* amorphous ternary oxide containing indium and zinc in a mole ratio of 1 to 3, O atom (bonded to 4 Zn; 3.89 Å from the defect) at an O vacancy holding two H (charge 0; as two H on metals; the missing O was bonded to 1 In and 3 Zn; nearest metals In at 2.0 Å, Zn at 2.1 Å, Zn at 2.1 Å, Zn at 2.3 Å and In at 3.3 Å): DFT (r2SCAN) (remark: such values missed their lab check; a learned potential made the glass) ¹⁷O quadrupolar coupling constant C_Q 3.54 MHz, asymmetry parameter of the nuclear quadrupole interaction 0.30
* trigonal W2C in P-31m, no. 162, vacancy-mediated Bi diffusion, on W's site, paired with a vacancy of W: RPBE on r2SCAN geometries (remark: the same calculation in r2SCAN missed its lab check) diffusion activation energy at constant vacancy concentration 1.98 eV
* tetragonal Al3Zr in I4/mmm, no. 139, unsupported nanowire of diameter 0.47 nm with its axis along [100], made, D023 structure, 4 atoms per repeat, as Al3Zr: RPBE on rescaled r2SCAN geometries (remark: functionals differ widely on its moments) largest local magnetic moment on any atom 0.25 μB, min. on-site moment μ_min (negative if antiparallel to μ_max) 0.00 μB, signed sum of atomic magnetic moments in the 4-atom cell 0.36 μB
* hydroxylated α-Al2O3(1-102), with 4.1 terminal OH and 4.1 bridging OH per nm², after replacing 5.8 OH per nm² by F, 1.22 nm² cell: HSE06//r2SCAN+rVV10 (remark: a rebuilt layer, which a real surface needn't reach; the starting surface has a lower form) highest occupied state of the slab's upper half relative to the vacuum level -8.31 eV, conduction band minimum of the slab's upper half relative to vacuum -2.10 eV
* interstitial H near the interface of amorphous Al2O3 on SnO(001), 0.0 Å into the SnO from interface 1, bonded to 1 O at charge +1, bonded to 1 Sn at charge -1: TASK (remark: one site in one model; shallow levels aren't counted; includes a wider rearrangement of the stack) most stable defect charge state with the Fermi energy at the valence-band maximum of SnO 1 e, stable defect charge state at EF = EC of SnO -1 e
* amorphous ternary oxide containing indium and zinc in a mole ratio of 5 to 1, O atom (bonded to 3 In and 1 Zn at 2.13 to 2.27 Å), defect-free, quenched sample 5: DFT (r2SCAN) (remark: such values missed their lab check; a learned potential made the glass) ¹⁷O quadrupolar coupling constant C_Q -2.84 MHz, asymmetry parameter of the nuclear quadrupole interaction 0.38
* added oxygen atom in amorphous Ni55W45, mean over cells, without zero-point energy: DFT (r2SCAN) (remark: not checked against measurements; a cell of the glass isn't fully settled; the settled glass's own saddles weren't calculated, which makes the barrier unsure; for H in metallic glasses such barriers are mostly above the measured ones; a learned potential made the glass) Ea per atom for permeation from triplet O2(g) -0.45 eV
* adsorbate-free Rh(111), band of the bend of CH bonded to two C and Ru (mixed with the C-C stretch of CH bonded to two C and Ru; the highest in wavenumber of 6 such; 2 modes per cell) at the reacting site after the step RuCp2 → Ru(C5H5)* + C5H5*, 1.0 nm² cell: DFT (PBEsol) (remark: not checked against measurements; the product may have lower forms) infrared band strength per cell for out-of-plane polarisation 0.0 km/mol
* a-In–Ga–Zn–O with cation ratio In:Ga:Zn = 1:1:2, O atom (bonded to 1 Ga and 3 Zn; 2.92 Å from the defect) at interstitial H (charge -1; as H on metal; nearest metals Zn at 1.6 Å, Ga at 1.8 Å, Zn at 2.9 Å, Ga at 3.0 Å and Ga at 3.3 Å): DFT (r2SCAN) (remark: such values missed their lab check; a learned potential made the glass; usually not the lowest form at this charge; includes a lasting rearrangement of the glass) ¹⁷O quadrupolar coupling constant C_Q -2.23 MHz, asymmetry parameter of the nuclear quadrupole interaction 0.23
* clean (-111)-oriented monoclinic ZrO2 surface, C atom (in C12H10Co2O6; bonded to 3 C and Co) of reacted dicobalt hexacarbonyl tert-butylacetylene (rearranged), coverage 0.75 per nm²: HSE06 ΔSCF on r2SCAN+rVV10 geometries (remark: not checked against measurements; other products may be lower) core-level C 1s binding-energy shift (relative to C bonded to 2 C and 2 Co in gaseous CCTBA) -0.03 eV
* the aqueous equilibrium [Ru(C10H12N2O8)(H2O)]⁻ ⇌ [Ru(C10H12N2O8)(OH)]²⁻ + H⁺, ligand, in any protonation state: ethylenediaminetetraacetate: LC-ωPBE-D3(BJ)/SMD//B3LYP-D4 with no outer waters and a literature proton hydration energy (remark: the same calculation in ωB97M-V/SMD missed its lab check; the method's mean absolute error on like measurements is 4.1 log units) acid dissociation exponent at 25 °C 11.9
* β-Si3N4(0001) (6.0 NH2/nm², 6.0 NH/nm²), F atom (bonded to N of the surface) of reacted ClF3 (split into ClF2 (with no bond to the surface) and F (on N)), coverage 0.67 per nm²: r2SCAN ΔSCF on r2SCAN+rVV10 geometries (remark: not checked against measurements; other products may be lower; less sure, as electrons probably drifted into a level that the hole pulls down) core-level F 1s binding-energy shift relative to F bonded to Cl in gaseous ClF3, a mean over 3 such atoms -2.39 eV, ΔEFS(F 1s) relative to the mean over 3 F atoms bonded to Cl in gaseous ClF3 -1.73 eV
* the reaction CH3N* → CH2N* + H* on Co/Si-terminated CoSi2(110): RPBE//rev-vdW-DF2 activation energy (Ea) relative to the adsorbed reactant state 1.41 eV
* GaAlAs2 (P-4m2) containing 1.4×10²¹ Si atoms/cm³ in place of 6.25% of the As atoms, ordered alloy, periodic array of neutral dopants, at the undoped r2SCAN lattice, no spin-orbit coupling: TASK on r2SCAN geometries (remark: not checked against measurements) depth of the Fermi level below the VBM (pristine host, same hole density, compensating jellium) 0.294 eV
* an extra V atom in amorphous Ru37Ta37N26, relaxed from the largest voids, mean over sites: DFT (r2SCAN) (remark: not checked against measurements; a learned potential made the glass) solution energy with bulk vanadium as the reference state -0.20 eV
* gas-phase dissociative electron attachment e⁻ + PH2(hmds) → PH(hmds) + H⁻, hmds: bis(trimethylsilyl)amido: ωB97M-V//ωB97X-D3(BJ) (remark: not checked against measurements) minimum energy thermochemically required for the reaction at 0 K 2.41 eV